Calculated properties

At the HSEsol level, a tantalum-on-platinum substitution in CoPt3 [No. 221] (site fraction 1/24) (remark: doubtful) shows a total spin moment ms of the cell of 23.83 μB.
According to GGA-PBEsol, the neutral oxygen vacancy in IrO4Rb4 [No. 87] (36 atoms per supercell) (remark: not the ground state) has a total spin moment ms of the cell of 8 μB and a largest on-site spin moment of 1.183 μB.